Computed values

[BLYP] cubic manganese(III) oxide (space group #206), neutral manganese vacancy (site 1 of 2), 40-atom host supercell: theoretical gap between filled and empty levels = 0.184 eV
[DFT-LDA] rhombohedral Bi2Sb2Se3Te3 (space group #160), iodine dopant on a tellurium site (site 2 of 3), I doping level: 16.7%: theoretical gap between filled and empty levels = 0.000 eV
[DFT-LDA] trigonal WSSe (space group #164), neutral selenium vacancy, 24-atom host supercell: theoretical gap between filled and empty levels = 0.188 eV
[DFT (PBEsol)] tetragonal PbGeSi14 (space group #111), gallium dopant on a silicon site (site 5 of 5), substitution level 1/28: theoretical gap between filled and empty levels = 0.000 eV
[DFT (PBEsol)] orthorhombic ordered Ta0.25Nb0.75Sb (space group #25), neutral tantalum vacancy, 32-atom host supercell: theoretical gap between filled and empty levels = 0.000 eV
[AM05] tetragonal hafnium silicon selenide (space group #129), bromine dopant on a selenium site, doped at 1 in 16, biaxially strained by -1% in the (001) plane: theoretical gap between filled and empty levels = 0.000 eV
[PBE+D3] tetragonal InBP2 (space group #115): theoretical gap between filled and empty levels = 0.143 eV
[hybrid DFT (HSE06)] In2GaAlN4 (space group Pm), neutral Al vacancy, 32-atom cell: theoretical gap between filled and empty levels = 0.528 eV, net spin moment of the cell = 3 μB, largest spin moment on one atom = 0.557 μB
[GFN1-xTB (tight binding)] hexagonal ordered W0.5Mo0.5Se2 (space group #187), neutral interstitial hydrogen, 24-atom host supercell (remark: doubtful: it relaxed to a cell whose proportions differ from the given one's by over 8%): theoretical gap between filled and empty levels = 0.000 eV
[hybrid DFT (HSE06)] SnGe2SeTe2 (space group Cm), neutral Te-on-Ge antisite (site 2 of 2), 24-atom cell: theoretical gap between filled and empty levels = 0.135 eV
[PBE+D3(BJ)] trigonal hafnium zirconium selenide (Hf2ZrSe6) (space group #164), phosphorus dopant on a selenium site (site 2 of 3), P doping level: 4.17%: theoretical gap between filled and empty levels = 0.000 eV
[DFT (PBEsol)] tetragonal copper silver indium sulfide (CuAgIn2S4) (space group #115), neutral indium-on-copper antisite, 32-atom host supercell: theoretical gap between filled and empty levels = 0.000 eV
[DFT-LDA] trigonal Mo2SSe2Te (space group #156), antimony dopant on a tellurium site, doped at 1 in 4, biaxially strained by +1.5% in the (0001) plane: theoretical gap between filled and empty levels = 0.000 eV
[DFT (r2SCAN)] Mg2Zn3O5 (space group Imm2), N substituting for O (site 3 of 3), 10% N: theoretical gap between filled and empty levels = 0.423 eV
[DFT (PBE)] antiperovskite Sr3PbO (space group Pm-3m): theoretical gap between filled and empty levels = 0.000 eV
[DFT-LDA] half-Heusler SnAuSc, neutral tin-on-gold antisite, 24-atom host supercell (remark: doubtful: the moment doesn't fit the electron count, so bands are partly filled on this k-mesh): theoretical gap between filled and empty levels = 0.000 eV
[DFT (PBEsol)] rhombohedral Cd2AsCl (space group #160), sulfur dopant on an arsenic site, +2.4% biaxial strain in the (0001) plane (indexed on the ordered cell), 25% S doping: theoretical gap between filled and empty levels = 0.000 eV
[DFT (PBEsol)] monoclinic MnMgSeTe (space group #6), gallium dopant on a manganese site, substitution level 1/8 (remark: doubtful: the moment doesn't fit the electron count, so bands are partly filled on this k-mesh): theoretical gap between filled and empty levels = 0.000 eV
[DFT (PBEsol)] orthorhombic iron(III) niobate (space group #22), nickel dopant on an iron site, substitution level 1/6: theoretical gap between filled and empty levels = 0.054 eV
[PBE+D3] trigonal Ga4PAsSb2 (space group #156): theoretical gap between filled and empty levels = 0.000 eV
[PBE+D3(BJ)] Cd3Zn3S5Te (space group P3m1): theoretical gap between filled and empty levels = 0.000 eV
[PBEsol+D3(BJ)] ZnInAlS4 (space group R3m), Ga substituting for In, 1 in 4: theoretical gap between filled and empty levels = 1.160 eV
[DFT (PBE)] rhombohedral GST124 (space group #160), phosphorus dopant on a tellurium site (next to 3 Sb), substitution level 1/16: theoretical gap between filled and empty levels = 0.000 eV
[PBE+D3(BJ)] triclinic Sb2STe2 (space group #1): theoretical gap between filled and empty levels = 0.142 eV
[DFT (PBEsol)] In3AlN4 (space group R3m), C substituting for N (site 1 of 4), 1 in 16: theoretical gap between filled and empty levels = 0.000 eV
[DFT (PBEsol)] tetragonal intermetallic YScPt2Bi2 (space group #115): theoretical gap between filled and empty levels = 0.000 eV
[optB88-vdW] AlB5N6 (space group Cm), Se substituting for N (site 2 of 6), 1 in 18: theoretical gap between filled and empty levels = 0.731 eV
[PBEsol0] trigonal hafnium tin sulfide (HfSnS4) (space group #156), phosphorus dopant on a sulfur site (site 3 of 4), P doping level: 25%: theoretical gap between filled and empty levels = 0.000 eV
[DFT (PBE)] tetragonal barium manganese molybdenum oxide (Ba2MnMoO6) (space group #139) (remark: doubtful: the moment doesn't fit the electron count, so bands are partly filled on this k-mesh): theoretical gap between filled and empty levels = 0.000 eV
[DFT-LDA] hexagonal ordered W0.5Mo0.5S2 (space group #187), neutral sulfur vacancy (next to 3 Mo), 24-atom supercell at +2.25% (0001) epitaxial strain: theoretical gap between filled and empty levels = 0.000 eV
[PBE0] triclinic indium gallium aluminum phosphide (InGa3Al2P6) (space group #1), neutral phosphorus self-interstitial, 24-atom host supercell (remark: doubtful: the step to a band edge, which was taken from another method's bands, may not hold here): theoretical gap between filled and empty levels = 0.000 eV
[DFT (PBEsol)] trigonal indium gallium aluminum antimonide (In3Ga2AlSb6) (space group #156), lead dopant on an indium site (site 3 of 3), substitution level 1/9: theoretical gap between filled and empty levels = 0.000 eV